{"compound": "monoclinic Na2PdN4O12", "space_group": "P21/c, No. 14", "method": "DFT (r2SCAN)", "nearest-neighbour bond length d(N–O) [angstrom]": 1.22, "nearest-neighbour bond length d(Pd–O) [angstrom]": 2.01, "nearest-neighbour bond length d(Na–O) [angstrom]": 2.37}
{"compound": "tetragonal Fe5NbTi2B2", "space_group": "P4/mbm, No. 127", "method": "DFT (r2SCAN)", "mean imaginary dielectric constant ε₂ due to interband transitions at wavelengths of 800 to 2500 nm": 22}
{"compound": "monoclinic SnZnAu6Ba2", "space_group": "C2/m, No. 12", "method": "DFT (r2SCAN)", "abs(CQ) for Zn [MHz]": 16.3, "position of the highest-frequency peak in the zinc NQR spectrum [MHz]": 4.46, "Vzz at the Sn nucleus [×10²¹ V/m²]": -7.10, "(Vxx − Vyy)/Vzz at the Sn site": 0.87}
{"compound": "O3-type VNaS2", "method": "DFT (r2SCAN)", "density ρ [g/cm³]": 3.17}
{"compound": "trigonal Ga2Cu2CaSr", "space_group": "P-3m1, No. 164", "method": "DFT (r2SCAN)", "reflectance (λ = 450 nm) [%]": 67, "reflectance (λ = 550 nm) [%]": 68, "reflectance (λ = 633 nm) [%]": 72, "reflectance (λ = 650 nm) [%]": 73}
{"compound": "Rb2SeF6", "space_group": "P-3m1", "method": "DFT (r2SCAN)", "nearest-neighbour bond length d(Se–F) [angstrom]": 1.95, "nearest-neighbour bond length d(Rb–F) [angstrom]": 2.96}
{"compound": "HfSnGe2O7", "space_group": "C2", "method": "DFT (r2SCAN)", "hull distance [meV/atom]": 90, "cohesive energy Ec [eV/atom]": 5.60, "density ρ [g/cm³]": 6.18, "SOC-corrected formation energy [eV/atom]": -2.206}
{"compound": "Y10In3Te3", "space_group": "P-62m", "method": "DFT (r2SCAN)", "Vzz at the In nucleus [×10²¹ V/m²]": 8.06, "(Vxx − Vyy)/Vzz at the In site": 0.14, "abs(CQ) for In [MHz]": 150, "position of the highest-frequency peak in the indium NQR spectrum [MHz]": 25.0, "Vzz at the Te nucleus [×10²¹ V/m²]": -2.98, "(Vxx − Vyy)/Vzz at the Te site": 0.83}
{"compound": "monoclinic MnGe2Cl6", "space_group": "C2/m, No. 12", "method": "r2SCAN+U+rVV10", "electron DOS mass mde [mₑ]": 0.79, "effective density of states in the conduction band at room temperature [cm⁻³]": 1.8e+19, "energy offset of the next same-spin conduction band [eV]": 0.53, "mh [mₑ]": 2.7, "DOS effective mass m*_DOS (holes) [mₑ]": 4.3, "effective density of states for holes at room temperature [cm⁻³]": 2.3e+20}
{"compound": "CaLa3Pd8", "space_group": "R3m", "method": "DFT (r2SCAN)", "mean imaginary dielectric constant ε₂ due to interband transitions at wavelengths of 800 to 2500 nm": 39}
{"compound": "tetragonal Al4GaRu5", "space_group": "P4/mmm, No. 123", "method": "DFT (r2SCAN)", "reflectance (λ = 450 nm) [%]": 36, "reflectance (λ = 550 nm) [%]": 22, "reflectance (λ = 633 nm) [%]": 60, "reflectance (λ = 650 nm) [%]": 69}
{"compound": "SrMg6Zn6", "space_group": "Immm", "method": "DFT (r2SCAN)", "ρλ along the worst axis [×10⁻¹⁶ Ω m²]": 17.0}